Calculated properties

Q: What does DFT (r2SCAN) give for the Sc2PtAl (103) surface in P4/mmm?
A: The work function is 3.66 eV.